Simulation summary

compound & space group & theory & result \\
\hline
tetragonal VNi$_2$Al$_5$ & I4/mmm, tetragonal & r²SCAN & nearest neighbours (Ni–Al) 2.41 Å; nearest neighbours (V–Al) 2.75 Å \\
monoclinic MoPd$_6$Pt$_2$ & C2/m, monoclinic & r²SCAN & nearest neighbours (Pd–Pt) 2.69 Å; nearest neighbours (Mo–Pd) 2.72 Å; nearest neighbours (Pd–Pd) 2.74 Å \\
tetragonal YCo$_2$Zn$_9$ & I4$_1$/amd, tetragonal & r²SCAN & nearest neighbours (Co–Zn) 2.48 Å; nearest neighbours (Y–Zn) 3.21 Å \\
monoclinic La$_6$GeSb$_2$Se$_3$ & C2/m, monoclinic & r2SCAN+rVV10 & nearest neighbours (La–Ge) 3.05 Å; nearest neighbours (La–Se) 3.08 Å; nearest neighbours (La–Sb) 3.18 Å \\
trigonal Pt$_2$In$_3$ & P$\bar{3}$m1, trigonal & r²SCAN & nearest neighbours (Pt–In) 2.72 Å \\
cubic YRhGa$_3$ & Pm$\bar{3}$m, cubic & r²SCAN & nearest neighbours (Rh–Ga) 2.65 Å; nearest neighbours (Y–Ga) 2.95 Å \\
Ba6Pd2TlBr3 & C2/m & r2SCAN+rVV10 & nearest neighbours (Ba–Pd) 3.16 Å; nearest neighbours (Ba–Tl) 3.35 Å; nearest neighbours (Ba–Br) 3.37 Å \\
tetragonal Pd$_2$Cu$_3$Au & P4/mmm, tetragonal & r²SCAN & nearest neighbours (Pd–Cu) 2.58 Å; nearest neighbours (Cu–Au) 2.65 Å \\
trigonal Cs$_3$PbCd$_2$Br$_9$ & P$\bar{3}$m1, trigonal & r2SCAN+rVV10 & nearest neighbours (Cd–Br) 2.74 Å; nearest neighbours (Pb–Br) 2.93 Å; nearest neighbours (Cs–Br) 3.95 Å \\
Br2 Cs2 I2 Pd1 & Pmm2 & r2SCAN+rVV10 & nearest neighbours (Pd–Br) 2.50 Å; nearest neighbours (Pd–I) 2.61 Å; nearest neighbours (Cs–Br) 3.63 Å \\
tetragonal La$_2$ScAgO & P4/mmm, tetragonal & r²SCAN & nearest neighbours (Sc–O) 2.09 Å; nearest neighbours (La–O) 2.64 Å; nearest neighbours (La–Ag) 3.36 Å \\
tetragonal CsMnBi & P4/nmm, tetragonal & r2SCAN+rVV10 & nearest neighbours (Mn–Bi) 2.89 Å; nearest neighbours (Cs–Bi) 3.79 Å \\
monoclinic Ca$_3$Ag$_2$Br$_8$ & C2/m, monoclinic & r2SCAN+rVV10 & nearest neighbours (Ag–Br) 2.63 Å; nearest neighbours (Ca–Br) 2.87 Å \\
trigonal RbSn(SO$_4$)$_2$ & P$\bar{3}$, trigonal & r²SCAN & nearest neighbours (S–O) 1.45 Å; nearest neighbours (Sn–O) 2.23 Å; nearest neighbours (Rb–O) 3.03 Å \\
Sc2AgGa3 & P3m1 & r²SCAN & nearest neighbours (Ag–Ga) 2.56 Å; nearest neighbours (Ga–Ga) 2.60 Å; nearest neighbours (Sc–Ag) 2.84 Å; nearest neighbours (Sc–Ga) 2.86 Å \\
orthorhombic TaNbSi & Fmmm, orthorhombic & r²SCAN & nearest neighbours (Si–Si) 2.54 Å; nearest neighbours (Nb–Si) 2.64 Å; nearest neighbours (Ta–Si) 2.64 Å \\
trigonal AgTaNbS$_4$ & P3m1, trigonal & r2SCAN+rVV10 & nearest neighbours (Ag–S) 2.40 Å; nearest neighbours (Ta–S) 2.45 Å; nearest neighbours (Nb–S) 2.46 Å \\
Pd8Pt2Sb & C2/m & r²SCAN & nearest neighbours (Pd–Pd) 2.76 Å; nearest neighbours (Pd–Pt) 2.76 Å; nearest neighbours (Pd–Sb) 2.77 Å \\
tetragonal Y$_2$PtGa & P4/mmm, tetragonal & r²SCAN & nearest neighbours (Y–Pt) 3.02 Å; nearest neighbours (Y–Ga) 3.10 Å \\
orthorhombic Zr$_5$Sn & Cmmm, orthorhombic & r²SCAN & nearest neighbours (Zr–Sn) 3.09 Å; nearest neighbours (Zr–Zr) 3.09 Å \\
Ba2CuZn2P3 & P63/mmc & r²SCAN & nearest neighbours (Cu–P) 2.40 Å; nearest neighbours (Zn–P) 2.49 Å; nearest neighbours (Ba–P) 3.21 Å \\
monoclinic Au$_2$Se$_3$ & C2/c, monoclinic & r2SCAN+rVV10 & nearest neighbours (Au–Se) 2.48 Å \\
TlAgFeCl5 & C2/c & r2SCAN+U+rVV10 & nearest neighbours (Fe–Cl) 2.21 Å; nearest neighbours (Ag–Cl) 2.43 Å; nearest neighbours (Tl–Cl) 3.00 Å \\
monoclinic LiH$_2$PO$_2$ & C2/m, monoclinic & r2SCAN+rVV10 & nearest neighbours (H–P) 1.41 Å; nearest neighbours (P–O) 1.51 Å; nearest neighbours (Li–O) 1.92 Å \\